Calculated properties

* aluminum nitride, Ga_Al-V_Al complex, charge -1, spin 1, about C1 symmetry, nucleus: N with 3 Al at 1.87 to 1.89 Å, with the most spin: hybrid DFT (HSE06) smallest-magnitude principal value of the ¹⁴N hyperfine tensor -3.37 MHz, principal component of A(¹⁴N) with the second-largest magnitude -3.52 MHz, ¹⁴N hyperfine A-tensor eigenvalue with the largest absolute value 51.7 MHz, core polarisation term of the ¹⁴N isotropic HFCC -18.2 MHz
* thermal ALD of Mo on Mo(111) from MoF6, then NH3, doses: 10 Pa for 2 s then 100 Pa for 10 s, with 5 s purges: a mean-field microkinetic model on optB88-vdW//rev-vdW-DF2 (worse than guessing on published processes) (remark: this model missed its lab check; saturation is unsure, as dense layers rebuild the surface; no growth of Mo, with solid MoN favoured; that may be false, as this functional puts deposition too far uphill) net Mo gain per ALD cycle at a substrate temperature of 100 °C 0.00 atoms/nm², net Mo gain per ALD cycle at a substrate temperature of 200 °C 0.00 atoms/nm²
* In-Ga-Zn oxide (amorphous, 3:2:1 metal atomic ratio), O atom (bonded to 3 In and 1 Ga; 3.80 Å from the defect) at an O vacancy (charge 0; the missing O was bonded to 3 In; nearest metals In at 1.9 Å, In at 1.9 Å, In at 2.5 Å, In at 3.0 Å and Ga at 3.4 Å): HSE06 on r²SCAN geometries (remark: such values missed their lab check; a learned potential made the glass) ¹⁷O QCC (C_Q) -2.00 MHz
* zirconium-doped GeO₂ in the rutile (P42/mnm) structure (Zr on 6.25% of Ge sites, 2.2×10²¹ Zr atoms per cm³), periodic dopants in charge state q = 0, undoped lattice parameters from r2SCAN, w/o SOC: LAK on r²SCAN geometries (remark: not checked against measurements) ratio of free-carrier concentration in the host bands to dopant concentration 0.00
* B1 lead(II) selenide, Nᵢ, growth conditions chosen to minimise the dopant's formation energy, N chemical potential -1.03 eV referenced to the element: r²SCAN+rVV10 with HSE06 band edges (remark: a lower state may be missing; not checked against measurements) formation energy E_f of the defect with charge -1 for a Fermi level at the top of the valence band 4.19 eV, formation energy E_f of the defect with charge -2 for a Fermi level at the top of the valence band 5.88 eV, formation energy E_f of the defect with charge -3 for a Fermi level at the top of the valence band 6.00 eV, formation energy (E_F = E_g/2) 3.83 eV
* In-Ga-Zn oxide (amorphous, 1:1:4 metal atomic ratio), Zn atom (bonded to 3 O and 1 H; to 4 O without the defect; 1.80 Å from the defect) at an O vacancy holding two H (charge +2; as one H on metal and a hydroxyl; the missing O was bonded to 1 In, 1 Ga and 2 Zn; nearest metals Ga at 1.9 Å, Zn at 2.0 Å, In at 2.6 Å, Ga at 3.3 Å and Zn at 3.5 Å): DFT (r2SCAN) (remark: such values missed their lab check; a learned potential made the glass; the structure isn't a minimum in HSE06) C_Q(⁶⁷Zn) -21.3 MHz, EFG asymmetry parameter η 0.79
* gaseous AlH(CH3S)(CH3): ωB97X-D3(BJ) magnitude of the dipole moment 1.02 D
* single Si vacancy in the near-interface region of Si₂N₂O on (001)-oriented Si, 3.5 Å past interface 1 into silicon, position bonded to 4 Si, electron chemical potential at the Si VBM, atomic chemical potential from Si: hybrid DFT (HSE06) (remark: one site in one model; a broken-symmetry spin state; not checked against measurements) E_f (q = +1) 4.23 eV, E_f (q = 0) 4.29 eV
* one adsorbed antimony atom at a step with a triangular microfacet (B type) on the (111) surface of gold: transition-state theory on RPBE with r²SCAN+rVV10's prefactor (remark: the same calculation in r2SCAN+rVV10 missed its lab check on barriers) per-path rate constant for hopping along the foot of the step at 25 °C 3.5e+06 s⁻¹, per-path rate constant for hopping along the foot of the step at 100 °C 4.7e+07 s⁻¹, per-path rate constant for hopping along the foot of the step at 250 °C 9.1e+08 s⁻¹, per-path rate constant for hopping along the foot of the step at 400 °C 4.7e+09 s⁻¹
* ZnTe (space group F-43m), Mo on Zn's site: DD-RSH-CAM d_NN(Mo–Zn) at q = -2 2.64 Å, distance of the Mo atom from the lattice site, charge -2 2.64 Å
* adsorbate-free Al(111), surface Al atom (bonded to 6 Al, and to 2 O of the adsorbate; 0.4 Å above the adsorbate-free surface's top heavy atom) beside reacted H2O2 (split into H2O (on Al) and O (on Al)), at a coverage of 0.91/nm²: RPBE ΔSCF on r²SCAN+rVV10 geometries (remark: its lab check passed, but had no case like this; other products may be lower) Al 2p3/2 BE (vs. E_F, one-point calibration to experiment) 73.65 eV, Al 2p3/2 binding energy shift relative to the substrate peak 1.00 eV
* hydroxylated anatase TiO₂ (001) facet with 4.7 singly coordinated OH groups per nm², F atom (bonded to B; one of 3 alike) of intact adsorbed BF3, at a coverage of 0.78/nm²: r²SCAN on r²SCAN+rVV10 geometries (remark: the real surface's full reconstruction is left out) Bader effective charge of fluorine in the ground state -0.84 e, QTAIM charge of F in the presence of the core hole, including the hole's charge 0.00 e, extra electrons in the adsorbate's Bader volumes with the core hole relative to the ground state (overestimate of charge transfer) 0.10, spread of the F 1s initial-state shifts across like atoms (highest minus lowest) 0.35 eV
* HfF₄(100) plus one HfF₄ unit, reaction HfI2* + F* + HI(g) → HfI3* + HF(g) at the added Hf atom (originally bonded to 6 F), simulation cell with a 1.52 nm² cross-section parallel to the surface: ωB97M-V//r²SCAN+rVV10 (remark: not checked against measurements) reaction energy of ligand uptake 0.46 eV
* reaction Ru(tmm)(CO)3* → Ru(CH2C(CH)CH2)(CO)3* + H* on Ru(10-15) precovered with 8.9 O per nm², 1.69 nm² cell, tmm: trimethylenemethane: RPBE//rev-vdW-DF2 (remark: the layer has a lower arrangement that the search missed; the layer rearranges into a higher form than its reference, and a lower one may exist; the search may have missed a lower arrangement of the layer; the barrier may be too low, as DFT didn't follow the whole path) apparent activation barrier, referenced to the gas-phase reactant 1.28 eV, transition-state destabilization relative to the clean surface, both energies referenced to the gas (positive = less stable) 2.67 eV
* Ge–Ge bond-breaking reaction between water and GeH(OH)₂-GeH₃ (a cluster representing germanium) under aqueous conditions with H₃PO₄ as the assisting species, direct reaction in 1 M etchant without forming an adduct, 3 extra explicit solvent waters: r²SCAN-D4/SMD//B3LYP-D4 (remark: this method missed its lab check; the change with temperature is unreliable; ωB97M-V's barriers for Ge and SiGe are far above those from measured etch rates) log₁₀(k_TST/s⁻¹) per bond (80 °C, [etchant] = 1 M) -9.7, log₁₀(k_TST/s⁻¹) per bond (160 °C, [etchant] = 1 M) -7.5
* NH₂/NH-terminated amorphous Si₃N₄ (4.3 NH₂/nm², 4.3 NH/nm²), band of the antisymmetric Si-N stretch of N bonded to Hf and three Si (the higher in wavenumber of 2 such; 2 modes per cell) at the reacting site after the step N-H* + HfCl4 → N-HfCl3* + HCl, cell covering 1.2 square nanometres: DFT (PBEsol) (remark: such values missed their lab check in r2SCAN+rVV10; one small patch, and a learned potential made the glass; the product may have lower forms) intensity-weighted mean harmonic frequency 849 cm^-1
* Hf₀.₅Zr₀.₅O₂, tetragonal, S.G. P42/nmc, cation sites 3.12% Si and 3.12% Ce, zero pressure, one Hf₁₅Zr₁₅SiCeO₆₄ SQS: DFT (PBEsol) (remark: not checked against measurements; the tetragonal cell is distorted, and is tetragonal only on average) shortest pseudocubic lattice parameter 5.069 Å, intermediate pseudocubic lattice parameter 5.069 Å, length of the longest pseudocubic cell edge 5.203 Å
* non-crystalline Al₂O₃ layer over a non-crystalline InGaZnO₄ underlayer, O atom (bonded to 1 H at 0.98 Å and 2 In at 2.11 to 2.20 Å; bonded to the added H; 4.1 Å into the amorphous InGaZnO4 from the interface) at C on O's site with added H (charge +7; 2.8 Å into the amorphous InGaZnO4 from the interface) in a stack: PBEsol ΔSCF on HSE06 geometries (remark: atoms' shifts narrowly missed their lab check; one small model of the interface; includes a wider rearrangement of the stack; an unsure alignment; atoms move off their sites) core-level shift (CLS) of O 1s from its mean binding energy inside the pristine (defect-free) amorphous InGaZnO₄ 1.80 eV, initial-state term of the O 1s XPS chemical shift, measured from the mean peak position within the amorphous InGaZnO₄ layer of the model without the defect 1.17 eV, O 1s binding energy shift arising from final-state effects, relative to the average line inside the amorphous InGaZnO₄ in the absence of the defect 0.63 eV
* scandium trialuminide (space group Pm3̄m), tungsten on a scandium site at an antiphase domain boundary lying on (111), shift vector (1/2)[11̄0], taking its bulk site as zero: r²SCAN (VASP) (remark: not checked against measurements; the reference site may not be converged) site energy ΔE with a coordination shell of 11 Al and 1 Sc, 1.2 Å from the central plane of the planar defect -0.890 eV, relative energy of the site adjacent to 12 aluminum atoms at a distance of 3.5 Å from the middle of the fault -0.170 eV, relative energy of the site adjacent to 12 aluminum atoms at a distance of 5.9 Å from the middle of the fault 0.058 eV, relative energy of the site adjacent to 12 aluminum atoms at a distance of 8.3 Å from the middle of the fault -0.069 eV
* IGZO (space group P2/m), Al_Zn-V_In complex, ordered cation arrangement, at the In site with 6 O nearest neighbours, mean distance 2.19 Å, net magnetization 1 μB in charge state -1 and 0 μB in charge state -2: hybrid DFT (HSE06) E(−1/−2) - E_VBM 1.28 eV, E_CBM - E(−1/−2) 1.74 eV
* Sc–O bond cleavage in Sc(OH)F(H₂O)-OSc(OH)₂(H₂O) (a cluster model of Sc₂O₃) by HCl in aqueous solution, reactants plus 3 explicit H2O, preformed etchant complex conc. 1 M, incoming group attaches to the metal first: ωB97M-V/SMD//B3LYP-D4 (remark: this method missed its lab check; the change with temperature is unreliable; the metal has fewer neighbors than in many solids, so may react far more easily than its film; the metal may hold too few waters; ωB97M-V's barriers on metals are below measured ones; forms with a further bridge, which can be much lower, were left out) Gibbs free energy barrier at 80 °C (largest rise from the reactants or any preceding minimum) 57.7 kJ/mol, log10(k_Eyring/s⁻¹) per bond at 80 °C with 1 mol/L pre-associated etchant 4.3
* aqueous conversion of [Ca(C6H4O2)(OH)(H2O)5]⁻ (distorted dodecahedral, singlet, ligand bound by 2 phenolic O) to [Ca(C6H4O2)(OH)(H2O)4]⁻ (capped trigonal prismatic, singlet, ligand bound by 2 phenolic O), balanced by liquid water; ligand, in any protonation state: catecholate: ωB97M-V/SMD//B3LYP-D4 with no outer waters (remark: not checked against measurements) standard Gibbs energy difference (products − reactants) at 25 °C 1.7 kJ/mol
* rock-salt MgO with 2 Ge for Mg and 2 Mg vacancies in 16 formula units, lowest arrangement found, stress-free, space group P4mm, pseudocubic axes a ≤ b ≤ c: DFT (PBEsol) (remark: not checked against measurements) a-axis length 4.151 Å, cell parameter along the b axis 4.222 Å, c lattice parameter 4.222 Å, V_cell/Z 18.50 Å3
* intermediate minimum on the potential energy surface for the gas-phase ligand exchange RuOF₄ + Al(CH₃)₂Cl → RuOClF₃ + Al(CH₃)₂F, singlet state, old and new bonds both present: PW6B95-D3(BJ)//ωB97X-D3(BJ) (remark: not checked against measurements) H − H(separated reactants) at 298 K -119.2 kJ/mol